## Mn2GeS4 (Pnma)
r2SCAN meta-GGA results
mass density: 3.64 g/cm^3
signed distance to the hull of all other phases (positive above): -2 meV atom⁻¹
crystal binding energy relative to isolated atoms: 3.98 eV per atom
lab value: density 3.56 g/cm³ (orthorhombic, experimental)

## cubic tungsten technetium silicide WTc$_{2}$Si (Fm-3m, No. 225)
r2SCAN meta-GGA results
mass density: 12.11 g/cm^3
signed distance to the hull of all other phases (positive above): 1 meV atom⁻¹
crystal binding energy relative to isolated atoms: 6.61 eV per atom
density of states at the Fermi level: 0.28 per eV per atom

## trigonal strontium cadmium arsenide SrCd$_{2}$As$_{2}$ (P-3m1, No. 164)
r2SCAN meta-GGA results
mass density: 5.94 g/cm^3
signed distance to the hull of all other phases (positive above): -92 meV atom⁻¹
crystal binding energy relative to isolated atoms: 2.72 eV per atom

## monoclinic lithium manganese oxide LiMn$_{10}$O$_{20}$ (C2/c, No. 15)
r2SCAN+U results
mass density: 4.34 g/cm^3
signed distance to the hull of all other phases (positive above): 56 meV atom⁻¹

## hexagonal chromium aluminum carbide Cr$_{3}$AlC$_{2}$ (P6$_{3}$/mmc, No. 194)
r2SCAN meta-GGA results
mass density: 5.26 g/cm^3
signed distance to the hull of all other phases (positive above): 34 meV atom⁻¹
crystal binding energy relative to isolated atoms: 4.94 eV per atom
density of states at the Fermi level: 0.59 per eV per atom

## rhombohedral lithium zinc nitride Li$_{4}$ZnN$_{2}$ (R-3m, No. 166)
r2SCAN meta-GGA results
mass density: 2.81 g/cm^3
signed distance to the hull of all other phases (positive above): -60 meV atom⁻¹
crystal binding energy relative to isolated atoms: 2.96 eV per atom

## Sc2CuSi2 (P4/mbm)
r2SCAN meta-GGA results
mass density: 4.21 g/cm^3
signed distance to the hull of all other phases (positive above): 74 meV atom⁻¹
crystal binding energy relative to isolated atoms: 4.95 eV per atom
density of states at the Fermi level: 0.52 per eV per atom

## tetragonal Zr-Pt compound ZrPt$_{8}$ (I4/mmm, No. 139)
r2SCAN meta-GGA results
mass density: 19.39 g/cm^3
signed distance to the hull of all other phases (positive above): -35 meV atom⁻¹
crystal binding energy relative to isolated atoms: 6.23 eV per atom
density of states at the Fermi level: 0.93 per eV per atom

## Rb3Te2S (P-62m)
r2SCAN+rVV10 results
mass density: 3.57 g/cm^3
signed distance to the hull of all other phases (positive above): 37 meV atom⁻¹
crystal binding energy relative to isolated atoms: 2.79 eV per atom

## triclinic iron oxide Fe$_{15}$O$_{16}$ (P1, No. 1)
HSE06 hybrid DFT results
mass density: 5.65 g/cm^3
signed distance to the hull of all other phases (positive above): 38 meV atom⁻¹

## thortveitite-type Cd2As2O7 (C2/m)
r2SCAN meta-GGA results
mass density: 5.34 g/cm^3
signed distance to the hull of all other phases (positive above): 7 meV atom⁻¹
crystal binding energy relative to isolated atoms: 3.94 eV per atom

## monoclinic iron vanadium sulfide FeV$_{2}$S$_{4}$ (C2/m, No. 12)
r2SCAN meta-GGA results
mass density: 4.08 g/cm^3
signed distance to the hull of all other phases (positive above): 26 meV atom⁻¹
crystal binding energy relative to isolated atoms: 4.72 eV per atom
density of states at the Fermi level: 0.12 per eV per atom